First-principles data

[r²SCAN+rVV10//rev-vdW-DF2] H2* → 2 H* on acac-precovered Ir(211) (2.2 acac/nm²), 1.82 nm² cell, acac: acetylacetonate (remark: the same calculation in rev-vdW-DF2 missed its lab check on clean surfaces' barriers; the saddle is mainly another motion than the bond's breaking; the clean surface's value is doubtful; the clean surface's cell may differ in width): transition-state energy relative to that on the clean surface, both referenced to the gas phase = 0.05 eV